[r²SCAN with spin–orbit coupling] CaMg₃Br₈ in R3̄m: r2SCAN band gap with spin-orbit coupling = 4.85 eV